pseudomorphic In0.5Ga0.5As layer on an InP(001) substrate, mean line of the regular In atoms inside the InP in a stack by PBEsol ΔSCF on HSE06 geometries (remark: one small model of the interface; the alloy is an ordered stand-in; includes this model's interface dipole) => ΔBE(In 3d) vs. the In0.5Ga0.5As interior mean 0.13 eV
a-Ga2O3, Ga atom (bonded to 4 O at 1.83 to 1.89 Å) (the higher in coupling of 2 such), defect-free, quenched sample 3 by LAK on r2SCAN geometries (remark: such values missed their lab check; a learned potential made the glass) => ⁷¹Ga quadrupolar coupling constant C_Q -11.8 MHz
surface decomposition of AlH3I* to AlH2I* + H* on the Al termination of Al3Ta(110) by harmonic transition-state theory on optB88-vdW//rev-vdW-DF2 (remark: the same calculation in rev-vdW-DF2 missed its lab check on barriers) => log10(k_1/s⁻¹), forward step, T = 200 °C 11.0, log10(k_1/s⁻¹), forward step, T = 300 °C 11.4, log10(k_1/s⁻¹), forward step, T = 400 °C 11.7, log₁₀(k_−1/s⁻¹), reverse step, per site with θ = 1 for each reacting adsorbate, T = 300 °C 12.7
breaking of the silicon-hydrogen bond in SiH(GeH3)F-H (a molecular model of SiGe) by the F⁻ ion in water, 3 further explicit waters, etchant at 1 mol/L, associative path by ωB97M-V/SMD//B3LYP-D4 (remark: this method missed its lab check; no saddle was found, so a constrained structure stands in for it) => electronic energy of transition state 1 (silicon–fluorine bond formation) referenced to the infinitely separated reactants -24.7 kJ/mol
amorphous GaZnO_x (Ga/Zn = 1/5), Zn atom (neighbours O at 1.89, 1.98, 1.99 and 2.04 Å; nearest metal Zn at 2.90 Å; 3.47 Å from the defect) at interstitial H (charge 0; as H on metal; nearest metals Zn at 1.7 Å, Zn at 1.8 Å, Zn at 3.1 Å, Zn at 3.3 Å and Ga at 3.3 Å) by HSE06 on r2SCAN geometries (remark: a learned potential made the glass; the structure isn't a minimum in HSE06; this form is never the stable one in HSE06) => atomic s spin population ρ_s in the PAW sphere -0.002 electrons, n_p↑ − n_p↓ within the atomic PAW sphere -0.002 electrons, spin-up minus spin-down d occupation in the atom's PAW sphere 0.008 electrons
restructured amorphous InGaZnO4 bearing OH groups, of which 3.4 per nm² have been replaced with fluorine, 1.16 nm² cell by r2SCAN+rVV10 (remark: one patch of a glass that a learned potential made) => avg. Bader partial charge, added F on 1 Ga -0.75 e, mean F-Ga bond length for added F bonded to 1 Ga 1.764 Å
HF-assisted hydrolysis of the Si–N bond in the silicon nitride cluster model Si(NHSiH3)2F-NHSiH3 in aqueous solution, 3 further explicit waters, etchant at 1 mol/L, associative path by PBE0-D3(BJ)/SMD//B3LYP-D4 (remark: this method missed its lab check) => TS3 free energy vs. free reactants (Si-N bond rupture, 25 °C) 35.0 kJ/mol, relative Gibbs energy of the post-reaction complex (25 °C, separated reactants as zero) -13.2 kJ/mol
vacancy-compensated Pr-doped Pca2₁ HfO2, Pr on 6.25% of cation sites and vacancies on 1.56% of O sites, stress-free, one quasi-random Hf30Pr2O63 cell, single domain, axis 1 the long one and 3 along the polarization as counted from fluorite by PBEsol (remark: not checked against measurements) => elastic tensor component C11 357 GPa, elastic tensor component C22 367 GPa, elastic tensor component C33 364 GPa, elastic tensor component C23 124 GPa, elastic tensor component C13 112 GPa, elastic tensor component C12 141 GPa
monoclinic zirconium dioxide, threefold O site by HSE06 => d_NN(O–Zr) 2.05 Å, O–Zr stretching force constant for the nearest Zr atom 6.0 eV/Å², O–Zr distance to the 2nd nearest Zr atom 2.07 Å, k_stretch(O–Zr) for the 2nd closest Zr atom to O 5.3 eV/Å², distance between O and its 3rd closest Zr neighbor 2.16 Å, spring constant for stretching between oxygen and the 3rd closest zirconium atom 2.8 eV/Å²
bare Cu(100), reaction aniline → C6H6N* + H* (by C-H scission), 1.01 nm² cell by r2SCAN+rVV10 => atoms-in-molecules (AIM) charge of the reacting Cu atom at the transition state 0.18 e, atoms-in-molecules (AIM) charge of the reacting C atom at the transition state -0.26 e, atoms-in-molecules (AIM) charge of the reacting H atom at the transition state -0.07 e
polar o-phase of Hf0.5Zr0.5O2 (space group Pca2_1) doped with V at 12.5% of cation sites and charge-balanced by vacancies on 3.12% of cation sites, stress-free, one quasi-random Zr14Hf13V4O64 cell, uniform polarization reversal through the tetragonal structure by HSE06 on r2SCAN+rVV10 geometries (remark: not checked against measurements; the tetragonal structure is distorted; the reversed state isn't stable) => barrier for reaching the tetragonal structure 10.4 meV per formula unit
indium phosphide, As_In defect, neutral, 1e20 defects/cm³ by PBEsol (partly with r2SCAN force constants) + T-matrix and Boltzmann transport (remark: the same calculation in r2SCAN missed its lab check; from a small supercell, whose images affect the defect strongly) => κ_L reduction at 300 K 71 %, excess thermal resistivity at 300 K 47 m K/kW